Simulation summary

At the RPBE level, Nb_Co at the prismatic ⟨a⟩ edge dislocation in Co (cobalt metal) [P6_3/mmc] (1/3⟨11-20⟩(1-100) slip system, line direction ξ = [0001], 1 defect per 8.2 Å of line length) shows a distance between Nb and its closest neighboring atom in the bulk of 2.57 Å, a Löwdin partial charge of Nb in bulk material of -0.14 e and a local magnetic moment of Nb in the bulk host (Hirshfeld partitioning) of 0.62 Bohr magnetons.